Computed values

[LAK on r²SCAN geometries] am-In2O3, O atom (bonded to 4 In at 2.08 to 2.29 Å), quenched sample no. 4, free of defects (remark: such values missed their lab check; a learned potential made the glass): quadrupole coupling C_Q of ¹⁷O = -2.63 MHz
[RPBE//r²SCAN+rVV10] Cl-terminated m-HfO2(-111) (9.2 Cl nm⁻²), reaction Hf* + 4 Cl* + 2 CH4(g) → Hf vacancy + HfCl2(CH3)2(g) + 2 HCl(g) at a top Hf atom (originally bonded to 4 O and 3 Cl), 1.31 nm² supercell (remark: r2SCAN+rVV10 missed its lab check on which materials etch; includes the strain of a crowded layer; may include a rearrangement of the surface): overall reaction energy per atom removed = 1.69 eV
[ωB97M-V/SMD//B3LYP-D4] intermediate in the aqueous oxidation of the Si-Ge bond of SiH2(GeH3)-GeH3 (a cluster model of SiGe) by H2O2, 3 further explicit waters, etchant at 1 mol/L, multistep oxidation; at this point: adduct: Si-Ge Wiberg bond order (bond to the leaving group) = 0.94, intrinsic atomic orbital charge on the central Si = 0.42 e, intrinsic atomic orbital charge on the leaving Ge = 0.18 e, Si-O Wiberg bond order (new bond) = 0.26
[r²SCAN+rVV10] otherwise H-covered Ge(001)-2×1, reaction Cl* + H* → HCl(g) (recombinative desorption) at the two atoms of one dimer (Ge-Cl and Si-H), 2.56 nm² cell (remark: this method missed its lab check on barriers; the saddle may be that of another motion): activation barrier = 2.33 eV, reverse barrier (from the adsorbed products) = 0.01 eV, overall barrier (largest rise from any state to a later one, desorption included) = 2.46 eV